{"formula": "surface reaction Al(CH3CH(CH2)CH3)Cl(ads) → Al(CH3CH(CH2)CH3)(ads) + Cl(ads) on IrAl(110) with Al/Ir termination", "xc": "harmonic transition-state theory on rev-vdW-DF2", "remark": "this method missed its lab check on barriers", "log10 of the forward rate constant in s⁻¹ at 200 °C": 9.9, "log10 of the forward rate constant in s⁻¹ at 300 °C": 10.4, "log10 of the forward rate constant in s⁻¹ at 400 °C": 10.7, "300 °C reverse rate constant per site at unit coverages, log10(k/s⁻¹)": 11.5}
{"formula": "breakdown of CH3C(C)NCHCHN already adsorbed on Al/Ni-terminated NiAl(110) into CH3CC* and NCHCHN*", "xc": "harmonic transition-state theory on RPBE//rev-vdW-DF2", "log10 of the forward rate constant in s⁻¹ at 200 °C": 2.8, "log10 of the forward rate constant in s⁻¹ at 300 °C": 4.6, "log10 of the forward rate constant in s⁻¹ at 400 °C": 5.9, "300 °C reverse rate constant per site at unit coverages, log10(k/s⁻¹)": 3.7}
{"formula": "surface decomposition of SiHI* to SiI* + H* on the Si termination of CoSi2(111)", "xc": "harmonic transition-state theory on rev-vdW-DF2", "remark": "this method missed its lab check on barriers", "log10 of the forward rate constant in s⁻¹ at 200 °C": 6.0, "log10 of the forward rate constant in s⁻¹ at 300 °C": 7.3, "log10 of the forward rate constant in s⁻¹ at 400 °C": 8.2, "300 °C reverse rate constant per site at unit coverages, log10(k/s⁻¹)": 6.1}
{"formula": "CH2CCHC* → CHCCHC* + H* on Ru(0001)", "xc": "harmonic transition-state theory on optB88-vdW//rev-vdW-DF2", "remark": "the same calculation in rev-vdW-DF2 missed its lab check on barriers", "log10 of the forward rate constant in s⁻¹ at 200 °C": 8.7, "log10 of the forward rate constant in s⁻¹ at 300 °C": 9.5, "log10 of the forward rate constant in s⁻¹ at 400 °C": 10.1, "300 °C reverse rate constant per site at unit coverages, log10(k/s⁻¹)": 6.9}